Calculated properties

HSE06 gives ScInZnSe3 (Cmcm) a calculated largest gap near EF of 1.814 eV and a calculated HOMO-LUMO gap of 1.814 eV.

DSH predicts that a Sc-for-La substitution (site 4 of 4) in Ba3La4O9 (R3, #146) (substitution level 1/8) has a calculated largest gap near EF of 5.737 eV and a calculated HOMO-LUMO gap of 5.737 eV.

HSE06 gives cobaltous chromate (C2/c, #15) a calculated largest gap near EF of 2.685 eV, a calculated HOMO-LUMO gap of 2.685 eV and a maximum spin magnetic moment on a single atom of 2.686 μ_B.

HSE06 gives a F-for-Cl substitution (next to 1 Ag) in double perovskite Cs2AgAuCl6 (I4/mmm, #139) (substitution level 1/24) a calculated largest gap near EF of 1.995 eV and a calculated HOMO-LUMO gap of 1.448 eV.

HSE06 predicts that a Pb-for-Lu substitution (7-fold site) in Lu3TaO7 (C2221, #20) (substitution level 1/12) has a calculated largest gap near EF of 2.338 eV, a calculated HOMO-LUMO gap of 1.196 eV, a total magnetic moment per cell of 1 μ_B and a maximum spin magnetic moment on a single atom of 0.226 μ_B.

PBE0 gives Rh substituting for Sr (17-fold site) in beta-Sr2SiO4 (P21/c) (1 in 8) a calculated largest gap near EF of 3.478 eV, a calculated HOMO-LUMO gap of 3.478 eV, a total magnetic moment per cell of 3 μ_B and a maximum spin magnetic moment on a single atom of 2.392 μ_B.

HSE06 predicts that a neutral S antisite on the Pt site in platinum disulphide (Fd-3m, #227) (supercell size: 24 atoms) has a calculated largest gap near EF of 1.051 eV and a calculated HOMO-LUMO gap of 1.051 eV. In experiments on undoped PtS2 (P-3m1), the band gap is 0.95 eV (layer-type structure).

HSEsol predicts that an As-for-S substitution (next to 3 Cd and 1 Zn) in Cd7ZnS2Se6 (Pm, #6) (substitution level 1/4) (remark: doubtful) has a calculated largest gap near EF of 0.529 eV.

HSE06 predicts that a W-for-vanadium substitution in tricalcium divanadate (C2/m, #12) (substitution level 1/8) (remark: doubtful: the cell isn't fully relaxed) has a calculated largest gap near EF of 2.952 eV, a calculated HOMO-LUMO gap of 2.173 eV, a total magnetic moment per cell of 1 μ_B and a maximum spin magnetic moment on a single atom of 0.760 μ_B. In experiments on undoped Ca3V2O8 (R3c), the optical gap is 3.5 eV (fundamental absorption boundary, optical absorption).

HSE06 gives a Sb-for-Si substitution (site 2 of 2) in MgBeSi2P4 (I-4, #82) (substitution level 1/10) a calculated largest gap near EF of 1.354 eV, a calculated HOMO-LUMO gap of 0.182 eV, a total magnetic moment per cell of 1 μ_B and a maximum spin magnetic moment on a single atom of 0.101 μ_B.

HSE06 gives a Ge-for-Al substitution (site 1 of 7) in GaAl7P7As (Cm, #8) (substitution level 1/14) a calculated largest gap near EF of 1.572 eV and a calculated HOMO-LUMO gap of 0.000 eV.

r2SCAN predicts that a Zr-for-Hf substitution in Sr2HfSnO6 (P21/c, #14) (substitution level 1/4) has a calculated largest gap near EF of 5.027 eV and a calculated HOMO-LUMO gap of 5.027 eV.